Cr5Ir (space group P4/mmm) / r2SCAN meta-GGA (remark: doubtful) / N(E) within ~0.2 eV of E_F 0.770 states/eV per atom / spin polarization near the Fermi level 88.55 % / maximum local spin moment 2.775 μ_B
3R-TaS2, (0001) in-plane biaxial strain of -1% / DFT-LDA / N(E) within ~0.2 eV of E_F 0.743 states/eV per atom / mean carrier speed at the Fermi energy 2.866 10⁵ m/s / strain energy 3.197 meV per atom / mean biaxial stress (tension positive) -2.959 GPa
PtCo2CuRuAl5 (space group Cm), -3% uniaxial strain along [010] / EV93 / N(E) within ~0.2 eV of E_F 0.563 states/eV per atom
V3B4 (space group Immm), [001], [010] shear strain component = +1.5% / DFT (PBEsol) / N(E) within ~0.2 eV of E_F 0.405 states/eV per atom / strain energy 1.414 meV per atom / shear stress 3.616 GPa
Ti5TeS3 (space group Cm), on the lattice of Zr5TeS3 / r2SCAN meta-GGA (remark: doubtful: a control may not isolate what it is meant to, or may not be quite as described) / N(E) within ~0.2 eV of E_F 0.691 states/eV per atom
Pb4HgSe2Te3 (space group I4mm) / r2SCAN+rVV10 / N(E) within ~0.2 eV of E_F 0.323 states/eV per atom
Y2GaAl4Si (space group Amm2), (001)-plane biaxial strain: +1.5%, cell clamped out of plane / r2SCAN meta-GGA / N(E) within ~0.2 eV of E_F 0.231 states/eV per atom / mean biaxial stress (tension positive) 2.389 GPa
Co3FePdNi3 (space group P4mm) / r2SCAN meta-GGA (remark: doubtful: the cell isn't fully relaxed) / N(E) within ~0.2 eV of E_F 0.783 states/eV per atom / spin polarization near the Fermi level -62.35 % / maximum local spin moment 3.066 μ_B
Ta2Nb3Ti2 (space group R-3m) / r2SCAN+SOC / N(E) within ~0.2 eV of E_F 1.622 states/eV per atom
VWZn (space group P3m1), (11-20) in-plane biaxial strain of +2% / r2SCAN meta-GGA / N(E) within ~0.2 eV of E_F 0.790 states/eV per atom / mean carrier speed at the Fermi energy 2.898 10⁵ m/s / strain energy 12.86 meV per atom / mean biaxial stress (tension positive) 6.609 GPa
BaCa2Zn2CdSn (space group R3m) / DFT-LDA / N(E) within ~0.2 eV of E_F 0.667 states/eV per atom
Au2InBS4 (space group I-4) / WC / N(E) within ~0.2 eV of E_F 0.066 states/eV per atom